{"formula": "bare W(110)", "case": "surface W atom (bonded to 10 W, and to O and N of the adsorbate; 0.1 Å above the adsorbate-free surface's top heavy atom) beside reacted N2O (split into N2 (on W) and O (on W)), coverage 0.88 per nm²", "xc": "r2SCAN+rVV10", "remark": "other products may be lower", "smallest bonded W–W distance [Å]": 2.71, "d_max(W–W) [Å]": 3.21, "W–O bond length to the adsorbate [Å]": 2.07, "W–N bond length to the adsorbate [Å]": 2.09}